Simulation summary

Within r2SCAN + a wind-force scattering model, the migration of a lattice Au atom into a neighboring V_Au site in AuAl [P21/m] (jump from Au site 2e (nearest neighbor Al at 2.61 Å) to Au site 2e (nearest neighbor Al at 2.59 Å), distance 3.1 Å, vector (-0.12, 0, -0.48) in fractional coordinates, β = 92°) (remark: this method missed its lab check) is found to have an electron-wind coefficient K = Z*_wind ρ for current along the jump (negative for a push along the electron flow) of -50 uOhm cm. The jump of one host Zr atom into a neighboring Zr vacancy in ZrAl [Cmcm] (3.37 Å jump with fractional vector 1, 0, 0) was studied in RPBE + a wind-force scattering model (remark: the same calculation in r2SCAN missed its lab check; the calculated sign isn't robust; its sign is often wrong in transition metals), where its electron-wind coefficient K = Z*_wind ρ for current along the jump (negative for a push along the electron flow) equals -2 uOhm cm. Within PBEsol + a wind-force scattering model, the migration of a lattice Ta atom into a neighboring V_Ta site in Ta [Im-3m] (jump distance 2.86 Å, fractional displacement (0.5, 0.5, 0.5)) (remark: the same calculation in r2SCAN missed its lab check; its sign is often wrong in transition metals) is found to have an electron-wind coefficient K = Z*_wind ρ for current along the jump (negative for a push along the electron flow) of 105 uOhm cm. Within r2SCAN + a wind-force scattering model, the jump of one solute Nb atom into a neighboring Ru vacancy in Ru [P63/mmc] (2.64 Å jump with fractional vector 0.33, 0.67, 0.5) (remark: this method missed its lab check; its sign is often wrong in transition metals) is found to have an electron-wind coefficient K = Z*_wind ρ for current along the jump (negative for a push along the electron flow) of 117 uOhm cm, a wind effective valence multiplied by resistivity, K, for current flow parallel to c (negative sign for a wind force along the electron flow) of 108 uOhm cm and a K (Z_wind × ρ, electron wind), j ⊥ c, negative in the direction of electron flow of 134 uOhm cm. Within LAK + a wind-force scattering model, the migration of a lattice Al atom into a neighboring V_Al site in Pd2Al3 [P-3m1] (migration path within the Al 2d sublattice, length 2.86 Å, fractional vector [0.33, 0.67, -0.29]) (remark: the same calculation in r2SCAN missed its lab check; its sign is often wrong in transition metals) is found to have an electron-wind coefficient K = Z*_wind ρ for current along the jump (negative for a push along the electron flow) of -152 uOhm cm. Within PBEsol + a wind-force scattering model, the exchange of a solute Ni atom with a neighboring W vacancy in W [Im-3m] (jump distance 2.74 Å, fractional displacement (0.5, 0.5, 0.5)) (remark: the same calculation in r2SCAN missed its lab check; not relaxed in its magnetic state; its sign is often wrong in transition metals) is found to have an electron-wind coefficient K = Z*_wind ρ for current along the jump (negative for a push along the electron flow) of -193 uOhm cm. Within RPBE + a wind-force scattering model, the migration of a lattice Al atom into a neighboring V_Al site in Al6Re [Cmcm] (2.51 Å hop between equivalent Al(8f) sites, fractional vector (0, -0.26, -0.2)) (remark: the same calculation in r2SCAN missed its lab check; the calculated sign isn't robust; its sign is often wrong in transition metals) is found to have an electron-wind coefficient K = Z*_wind ρ for current along the jump (negative for a push along the electron flow) of -13 uOhm cm. The migration of a lattice Al atom into a neighboring V_Al site in Pt2Al3 [P-3m1] (Al(1a) → Al(2d) jump, d = 3.04 Å, fractional displacement (0.33, 0.67, -0.35)) was studied in RPBE + a wind-force scattering model (remark: the same calculation in r2SCAN missed its lab check; its sign is often wrong in transition metals), where its electron-wind coefficient K = Z*_wind ρ for current along the jump (negative for a push along the electron flow) equals -44 uOhm cm. Within PBEsol + a wind-force scattering model, the migration of a lattice Al atom into a neighboring V_Al site in Al8Mo3 [C2/m] (Al(4i) → equivalent Al site, each with nearest neighbor Al at 2.68 Å, jump distance 2.71 Å, fractional displacement (0.26, 0, -0.08), cell angle β = 101°) (remark: the same calculation in r2SCAN missed its lab check; the scattering model may not suit this case; may be far off, as the crystal has few carriers; its sign is often wrong in transition metals) is found to have an electron-wind coefficient K = Z*_wind ρ for current along the jump (negative for a push along the electron flow) of 4383 uOhm cm. Within r2SCAN + a wind-force scattering model, the jump of one solute Cr atom into a neighboring Cu vacancy in Cu [Fm-3m] (2.53 Å jump with fractional vector 0, 0.5, 0.5) (remark: this method missed its lab check) is found to have an electron-wind coefficient K = Z*_wind ρ for current along the jump (negative for a push along the electron flow) of -130 uOhm cm. Within PBEsol + a wind-force scattering model, the migration of a lattice Ir atom into a neighboring V_Ir site in Ir [Fm-3m] (jump distance 2.72 Å, fractional displacement (0, 0.5, 0.5)) (remark: the same calculation in r2SCAN missed its lab check; the calculated sign isn't robust; its sign is often wrong in transition metals) is found to have an electron-wind coefficient K = Z*_wind ρ for current along the jump (negative for a push along the electron flow) of 23 uOhm cm. The migration of a lattice Al atom into a neighboring V_Al site in CuAl2 [I4/mcm] (jump distance 3.19 Å, fractional displacement (0.18, -0.5, 0)) was studied in PBEsol + a wind-force scattering model (remark: the same calculation in r2SCAN missed its lab check), where its electron-wind coefficient K = Z*_wind ρ for current along the jump (negative for a push along the electron flow) equals -124 uOhm cm. Within RPBE + a wind-force scattering model, the migration of a lattice Ca atom into a neighboring V_Ca site in CaSi [Cmcm] (jump distance 3.83 Å, fractional displacement (-0.5, -0.22, -0.5)) (remark: the same calculation in r2SCAN missed its lab check; the calculated sign isn't robust) is found to have an electron-wind coefficient K = Z*_wind ρ for current along the jump (negative for a push along the electron flow) of 8 uOhm cm. Within RPBE + a wind-force scattering model, the migration of a lattice Rh atom into a neighboring V_Rh site in RhSi [Pnma] (jump distance 3.09 Å, fractional displacement (0, -1, 0)) (remark: the same calculation in r2SCAN missed its lab check; may be far off, as the crystal has few carriers; its sign is often wrong in transition metals) is found to have an electron-wind coefficient K = Z*_wind ρ for current along the jump (negative for a push along the electron flow) of -120 uOhm cm. The jump of one host Y atom into a neighboring Y vacancy in Al3Y [P63/mmc] (4.29 Å jump with fractional vector 0.33, 0.67, 0.5) was studied in LAK + a wind-force scattering model (remark: the same calculation in r2SCAN missed its lab check; may depend on the cell's size; its sign is often wrong in transition metals), where its electron-wind coefficient K = Z*_wind ρ for current along the jump (negative for a push along the electron flow) equals -256 uOhm cm. The jump of one host Si atom into a neighboring Si vacancy in TiSi [Pnma] (3.42 Å jump with fractional vector 0.5, 0, -0.21) was studied in LAK + a wind-force scattering model (remark: the same calculation in r2SCAN missed its lab check; may be far off, as the crystal has few carriers; its sign is often wrong in transition metals), where its electron-wind coefficient K = Z*_wind ρ for current along the jump (negative for a push along the electron flow) equals 100 uOhm cm. The migration of a lattice Al atom into a neighboring V_Al site in Al3Ti [I4/mmm] (initial site Al 2b, final site Al 4d, hop distance 2.87 Å, jump vector [0, -0.5, -0.25] in crystal coordinates, Strukturbericht D0_22) was studied in LAK + a wind-force scattering model (remark: the same calculation in r2SCAN missed its lab check; the scattering model may not suit this case; its sign is often wrong in transition metals), where its electron-wind coefficient K = Z*_wind ρ for current along the jump (negative for a push along the electron flow) equals -273 uOhm cm. The migration of a lattice Al atom into a neighboring V_Al site in Al3Ni [Pnma] (Al(4c) → Al(8d) jump, distance 2.78 Å, vector (0.16, 0.19, 0.45) in fractional coordinates) was studied in r2SCAN + a wind-force scattering model (remark: this method missed its lab check; its sign is often wrong in transition metals), where its electron-wind coefficient K = Z*_wind ρ for current along the jump (negative for a push along the electron flow) equals -142 uOhm cm, its electron-wind coefficient K = Z*_wind ρ for current along b (negative for a push along the electron flow) equals -141 uOhm cm and its wind effective valence multiplied by resistivity, K, for current flow parallel to c (negative sign for a wind force along the electron flow) equals -117 uOhm cm. Within RPBE + a wind-force scattering model, the jump of one solute Hf atom into a neighboring Al vacancy in Al [Fm-3m] (2.83 Å jump with fractional vector 0, 0.5, 0.5) (remark: the same calculation in r2SCAN missed its lab check) is found to have an electron-wind coefficient K = Z*_wind ρ for current along the jump (negative for a push along the electron flow) of -624 uOhm cm. The migration of a lattice Si atom into a neighboring V_Si site in HfSi2 [Cmcm] (Si(4c) → Si(4c) jump between equivalent sites, d = 2.39 Å, fractional displacement (0, -0.11, -0.5), site with nearest neighbor Si at 2.39 Å) was studied in PBEsol + a wind-force scattering model (remark: the same calculation in r2SCAN missed its lab check; the calculated sign isn't robust; its sign is often wrong in transition metals), where its electron-wind coefficient K = Z*_wind ρ for current along the jump (negative for a push along the electron flow) equals -23 uOhm cm. Within r2SCAN + a wind-force scattering model, the migration of a lattice Os atom into a neighboring V_Os site in OsSi [Pm-3m] (jump distance 2.94 Å, fractional displacement (1, 0, 0)) (remark: this method missed its lab check; the scattering model may not suit this case; its sign is often wrong in transition metals) is found to have an electron-wind coefficient K = Z*_wind ρ for current along the jump (negative for a push along the electron flow) of -612 uOhm cm. Within LAK + a wind-force scattering model, the exchange of a solute In atom with a neighboring Rh vacancy in Rh [Fm-3m] (jump distance 2.69 Å, fractional displacement (0, 0.5, 0.5)) (remark: the same calculation in r2SCAN missed its lab check; its sign is often wrong in transition metals) is found to have an electron-wind coefficient K = Z*_wind ρ for current along the jump (negative for a push along the electron flow) of 43 uOhm cm. Within PBEsol + a wind-force scattering model, the migration of a lattice Pt atom into a neighboring V_Pt site in Pt2Si [I4/mmm] (jump distance 2.79 Å, fractional displacement (-0.5, 0.5, 0)) (remark: the same calculation in r2SCAN missed its lab check; the scattering model may not suit this case; its sign is often wrong in transition metals; the jump passes through an intermediate minimum) is found to have an electron-wind coefficient K = Z*_wind ρ for current along the jump (negative for a push along the electron flow) of -124 uOhm cm. The exchange of a solute Ir atom with a neighboring Au vacancy in Au [Fm-3m] (jump distance 2.92 Å, fractional displacement (0, 0.5, 0.5)) was studied in RPBE + a wind-force scattering model (remark: the same calculation in r2SCAN missed its lab check; may depend on the cell's size), where its electron-wind coefficient K = Z*_wind ρ for current along the jump (negative for a push along the electron flow) equals -405 uOhm cm.